Computed values

Compound, Space group, System, Theory, Result
NiRu4 (010), Immm, d_slab = 5.5 Å, DFT-LDA, density of states within about 0.2 eV of the Fermi level 1.671 states/eV per atom
ordered IrIn0.5Ga0.5, P4/mmm, -, DFT-LDA, density of states within about 0.2 eV of the Fermi level 0.328 states/eV per atom; mean Fermi velocity 7.367 10⁵ m/s